Simulation summary

| Crystal | System | Theory | Remark | Result |
|---|---|---|---|---|
| nitrogen substituting for oxygen near the interface of amorphous SiO2 on amorphous InGaZnO4 | in the amorphous InGaZnO4, 3.0 Å away from interface 1 | TASK | one site in one model; one charge is only metastable; the glass itself may hold the carrier; includes a wider rearrangement of the stack; an unsure charge correction; its depth differs with its charge; the same calculation in HSE06 missed its lab check | (+7/+5) charge transition level above the a-InGaZnO4 VBM -0.74 eV |
| V_Ga–2H near the a-Al2O3/a-InGaZnO4 interface | in the amorphous InGaZnO4, 2.2 Å away from interface 1 | TASK | one site in one model; one charge is only metastable; the glass itself may hold the carrier; the passivant doesn't stay bonded at the defect; includes a wider rearrangement of the stack; an unsure charge correction; the same calculation in HSE06 missed its lab check | (+5/+1) charge transition level above the a-InGaZnO4 VBM -0.11 eV |
| carbon substituting for oxygen near the interface of amorphous HfO2 on amorphous InGaZnO4 | in the amorphous InGaZnO4, 0.9 Å away from interface 1 | TASK | one site in one model; one charge is only metastable; the glass itself may hold the carrier; includes a wider rearrangement of the stack; the same calculation in HSE06 missed its lab check | (+4/+2) charge transition level above the a-InGaZnO4 VBM 2.84 eV; (+2/0) charge transition level above the a-InGaZnO4 VBM 3.05 eV; (+1/0) charge transition level above the a-InGaZnO4 VBM 2.55 eV; (0/-1) charge transition level above the a-InGaZnO4 VBM 2.49 eV |